crystal  space group  case  functional  remark  result  lab value
Cd4SSe2Te  Amm2  neutral Te self-interstitial, 32-atom cell  r2SCAN+D4+SOC  -  theoretical width of the largest electronic gap close to EF 0.224 eV; theoretical gap between the highest occupied and lowest unoccupied levels 0.224 eV  -
MgPd2  Pnma  (001) slab, 4.1 Å film  MGGAC  doubtful  N(E) within ~0.2 eV of EF 0.545 states/eV per atom  -
Fe5Pt2PdNi2  Pmmm  (110) slab, 4.3 Å film  HSE12s  doubtful: the cells may be in different spin or electronic states, so their differences needn't come from the stated change  N(E) within ~0.2 eV of EF 0.301 states/eV per atom; spin polarisation near the Fermi level -25.02 %; largest atomic spin magnetic moment 3.592 Bohr magnetons  -
La2Ni2Au  Cmmm  Ba substituting for La, 25% Ba  HSE  -  N(E) within ~0.4 eV of EF 0.535 states/eV per atom  -
Mg2GaSbN4  Pmc21  -  r²SCAN  doubtful  hole effective mass mh* harmonically averaged over directions 1.503 m0  -
Pt4Ni3Al2  C2/m  Pd substituting for Pt (next to 4 Al, 4 Ni and 4 Pt), 1 in 16  r2SCAN+rVV10  -  N(E) within ~0.4 eV of EF 0.951 states/eV per atom  -
Cd3HgZn2Te6  P3m1  neutral Cd vacancy (site 3 of 3), 36-atom cell, from the pure elements  HSE  doubtful: it includes the strain energy of another functional's geometry  formation energy 2.80 eV  -
RhPt2CuNi4  I4/mmm  -  r²SCAN  -  atomic volume 12.5 A^3/atom  -
Si-III  -  Pd on a lattice site, 1 in 64  LDA  doubtful: it includes the strain energy of another functional's geometry  substitutional energy -0.29 eV  -
Mg4Zn12S4Te11I  Cm  -  r2SCAN+D3(BJ)-ATM  doubtful  largest atomic spin magnetic moment 0.000 Bohr magnetons  -
Cs2NaScH6  -  slab model of the (110) surface, about 9 Å thick, with F for the outermost H  optB88-vdW  -  theoretical direct band gap 2.921 eV  -
SrCu2In5  C2/m  (010) surface, 7.8 Å film  HSE  -  N(E) within ~0.2 eV of EF 0.414 states/eV per atom  -
BaCoO2  P3121  (10-10) surface, 16.4 Å film  GGA-PBEsol  -  net magnetic moment μ 0.75 μ_B/atom  -
SrHf3As4  P63/mmc  neutral As vacancy (next to 3 Hf and 3 Sr), 48-atom cell, from the pure elements  SevenNet-0 (machine-learned potential)  -  formation energy 2.70 eV  -
Co2TeO3Cl2  P21/m  sheet, 1 layer  HISS  -  theoretical band gap 4.20 eV  -
MnCo2Ge  Fm-3m  -  AM05  -  N(E) within ~0.4 eV of EF 0.454 states/eV per atom; spin polarisation near the Fermi level 49.48 %; largest atomic spin magnetic moment 2.924 Bohr magnetons  ordered moment = 3.61 μB (for Mn, spin moment, neutron scattering)
AgTlS  Pnma  (010) slab, 4.3 Å film  LDA  doubtful: it includes the strain energy of another functional's geometry  surface energy γ 0.41 J m⁻²  -
LiLuTe2  P-3m1  (11-20) slab, 8.4 Å film  GGA-PBEsol  -  electron affinity (EA) 3.68 eV  -
Ac2NOCl  P3m1  -  DD-r2SCANH  -  theoretical width of the largest electronic gap close to EF 3.512 eV; theoretical gap between the highest occupied and lowest unoccupied levels 3.512 eV  -
Zr3TiS8  R-3m  2D sheet, 1 layer  r2SCAN+rVV10  -  ionization potential (IP) 6.64 eV  -
Rb2NaMnO4  P21/m  (010) surface, 11.9 Å film  GGA-PBEsol  -  ionization potential (IP) 3.33 eV  -
ThPtIn  P-62m  (10-10) surface, 6.5 Å film  r²SCAN  -  N(E) within ~0.2 eV of EF 1.139 states/eV per atom  -
TiZnGa  P63/mmc  -  GGA-PBEsol  -  compression modulus 125 GPa  -
BaSi2  P4332  Bi at the Si position, 1 in 32  r2SCAN+rVV10  -  substitutional energy 0.54 eV  -
SrBiBS4  C2/m  (001) slab, 14.6 Å film  GGA-PBEsol  -  ionization potential (IP) 5.60 eV  -
D022 TiAl3  I4/mmm  V substituting for Ti, 1 in 9  GGA-PBEsol  -  N(E) within ~0.4 eV of EF 0.438 states/eV per atom  -
MgGa2SnO6  R3  neutral antisite Sn on the Mg sublattice, 40-atom cell  HSE  -  theoretical width of the largest electronic gap close to EF 3.095 eV; theoretical gap between the highest occupied and lowest unoccupied levels 1.153 eV  -
Hf2TiGe2  P4/mbm  (101) slab, 9.8 Å film  r²SCAN  -  work function 3.81 eV  -
Rb2TlTb3S6  C2/m  -  GGA-PBEsol  -  largest atomic spin magnetic moment 5.861 Bohr magnetons  -
Al3AsSb2  I-4m2  (100) slab, 6.4 Å film  r²SCAN  -  surface energy γ 0.73 J m⁻²  -
RaSrCdSb2  Cmc21  (110) slab, 9.4 Å film  HSE  -  theoretical direct band gap 1.274 eV  -
InAlSe3  Cmc21  neutral In-on-Al antisite, 30-atom cell  r2SCAN+D3(BJ)  -  mean outward NN displacement Δr around the defect 0.167 angstrom; greatest distance moved by any host atom 0.231 angstrom  -